Simulation summary

| Formula | Case | Functional | Remark | Result |
|---|---|---|---|---|
| amorphous Al2O3 on an amorphous InGaZnO4 substrate | C on O's site with added H (charge +5; 2.7 Å into the amorphous InGaZnO4 from the interface; nearest its centre are C at 1.9 Å, H at 1.9 Å and O at 2.0 Å) in a stack | PBEsol on HSE06 geometries | atoms' shifts narrowly missed their lab check; one small model of the interface; includes a wider rearrangement of the stack; atoms move off their sites | initial-state O 1s BE with the defect minus that without it, for one atom 2.0 Å from the defect center 2.20 eV; change in O 1s binding energy on introducing the defect (initial-state model, single atom, lower in value of 2 kinds of site 2.3 Å from the defect centre) 0.82 eV; defect-induced O 1s XPS binding energy shift in the initial-state approximation for the one atom of the higher-valued of 2 types located 2.3 Å from the center of the defect 3.30 eV; initial-state O 1s BE with the defect minus that without it, for one atom 2.5 Å from the defect center 1.41 eV; initial-state Ga 2p BE with the defect minus that without it, for one atom 3.0 Å from the defect center 0.70 eV; initial-state Zn 2p BE with the defect minus that without it, for one atom 3.0 Å from the defect center 1.14 eV |
| amorphous In-Ga-Zn oxide (In:Ga:Zn = 3:1:1) | O atom (bonded to 1 In, 1 Ga and 2 Zn; 2.82 Å from the defect) at an O vacancy holding two H (charge 0; as two H on metals; the missing O was bonded to 2 In and 1 Ga; nearest metals In at 1.8 Å, Ga at 2.0 Å, In at 2.9 Å, Zn at 3.1 Å and In at 3.3 Å) | r2SCAN | not checked against measurements; a learned potential made the glass; includes a lasting rearrangement of the glass; with the core hole its sign may differ | ΔE_B(O 1s, initial state) with respect to the pristine-film O average 0.47 eV; ΔE_B(O 1s, initial state) with respect to the same site in the defect-free cell 0.27 eV |
| elementary step CH2CH* + * → CH2C* + H* on Ni2Al3(10-11) with Al termination | - | optB88-vdW//rev-vdW-DF2 | not checked against measurements | reaction energy with each species adsorbed separately -0.32 eV |
| the reactant complex of the gas-phase insertion Ti(N(CH3)2)2Cl2 + SiCl2 → Ti(N(CH3)2)2(SiCl3)Cl | singlet | PW6B95-D3(BJ)//ωB97X-D3(BJ) | not checked against measurements | H − H(separated reactants) at 298 K -58.0 kJ/mol |